Simulation summary

DFT (r2SCAN) predicts that MnLa₂Ge₄ [Amm2] has a DOS(E_F) of 0.37 per eV per atom.

DFT (r2SCAN) gives Al₅CuPtSr [Imm2] a Bader partial charge averaged over Sr sites of 1.36 e, a Bader partial charge averaged over Pt sites of -4.25 e, a Bader partial charge averaged over Cu sites of -2.78 e and a Bader partial charge averaged over Al sites of 1.14 e.